DFT results

Task: estimate the HSE06 hybrid DFT result for BaAgMnAlS4 (space group No. 82).
Answer: maximum atomic magnetic moment μ_max 4.34 Bohr magnetons, spontaneous magnetization 0.00 T and energy of the lowest non-ferromagnetic order relative to the ferromagnetic state -8 meV per magnetic atom

Q: What does r2SCAN meta-GGA give for Ca2LaYGa2O8 (space group No. 11)?
A: The net magnetic moment μ is 0.00 μB/atom.

Q: What does a search for hops corrected in HSE06 (with a learned potential, which alone relaxed some or all structures) give for Ce2ZrO6 (space group No. 11)?
A: The HSE06 diffusion barrier for interstitial copper along the most favourable path is 0.22 eV.

Task: estimate the r2SCAN meta-GGA result for a (001)-oriented Fe2Co4Pt9Al surface (space group No. 123) (remark: perhaps lowered by a distortion).
Answer: surface formation energy 2.08 J/m²

Q: What does HSE06 (on a learned potential's structures, which DFT didn't relax again where its forces were small, with any size correction from that potential's own relaxations, and in HSE06's lattice) give for MgZn3O4 (space group Pm-3m) (ion: O, by: vacancy, directions: 3) (remark: here with no correction for the supercell's size)?
A: The HSE06 hybrid-functional 3D percolation barrier for oxygen vacancy hopping is 1.78 eV.

Q: What does r2SCAN+U give for Ge2MoO6 (space group No. 14) (remark: the magnetic order is undecided)?
A: The net magnetic moment μ is 0.22 μB/atom.

Task: estimate the r2SCAN meta-GGA result for a (001)-oriented tetragonal perovskite SrSnO3 surface.
Answer: surface formation energy 1.30 J/m²

Task: estimate the HSE06 hybrid DFT result for AcBiO2Te (space group No. 63).
Answer: calculated band gap 1.69 eV

Q: What does r2SCAN+rVV10 give for a (0001)-oriented 2H-Ge0.5Si0.5 surface (remark: may be polar)?
A: The surface formation energy is 1.75 J/m².

Task: estimate the DD-RSH-CAM with spin-orbit coupling result for ordered Mg0.5Zn0.5S (space group No. 122).
Answer: calculated band gap 4.79 eV

Q: What does r2SCAN+rVV10 give for CsGe3P3 (space group C2/m)?
A: The bulk modulus B0 is 27 GPa.

Q: What does r2SCAN meta-GGA give for Rb3GdHf2O4N2 (space group No. 12)?
A: The bulk modulus B0 is 97 GPa.